* ZrSiC2 (space group R3m): LDA calculated widest DOS gap near the Fermi level EF 0.944 eV, calculated energy gap between occupied and unoccupied states 0.944 eV
* zincblende cadmium selenide (space group F-43m, no. 216), (110) surface plane, t_film = 10.9 Å: PBE+D4 calculated lowest direct bandgap 1.264 eV; vs measured: bulk CdSe (sphalerite, F-43m): band gap = 1.7 eV (300 K, direct)
* AlGaPSb (space group R3m, no. 160): PET-MAD-S 1.6+D3(BJ) (machine-learned potential) atomic volume 24 A^3/atom
* ordered In0.5Ga0.5Te (space group P-6m2, no. 187): LDA atomic volume 31 A^3/atom
* MgCd2SeTe2 (space group P3m1, no. 156): PET-OMAD-S (machine-learned potential) E_form -0.6 eV per atom
* YNbO4 (yttrium niobate) (space group Imm2, no. 44), (010) surface plane, t_film = 13.2 Å: PBE electron affinity χ 2.8 eV
* AlGaIn2Sb4 (space group Cm, no. 8): PET-OMAD-S+D3(BJ) (machine-learned potential) bulk modulus B 50 GPa
* NbGe2 (niobium digermanide) (space group P3212, no. 153): LDA (remark: doubtful: the average over energy may be far from the value at the Fermi level itself, and can even change the other way) density of states within about 0.4 eV of the Fermi energy 0.354 states/eV per atom
* Ga4Te2SeS (space group Cm, no. 8): r²SCAN+D4 calculated band gap Eg 0.9 eV
* NiCo3Si8 (space group Cmmm, no. 65), Ru substituting for Co (site 2 of 2), 1 in every 6 substituted: vdW-DF density of states within about 0.4 eV of the Fermi energy 0.290 states/eV per atom
* L11 CuPt (space group R-3m, no. 166), (10-10) surface plane, t_film = 6.3 Å: PBE mean NN distance 2.594 Å, height difference between the highest and lowest nuclei in the film 5.302 Å, shortest interatomic distance d_min 2.547 Å
* rhombohedral Al4C3 (space group R-3m), Mg substituting for Al (site 1 of 2), 1 in 16: revPBE calculated widest DOS gap near the Fermi level EF 1.185 eV, calculated energy gap between occupied and unoccupied states 0.000 eV; vs measured: undoped Al4C3 (R-3m): band gap = 3.0 eV (approximate value)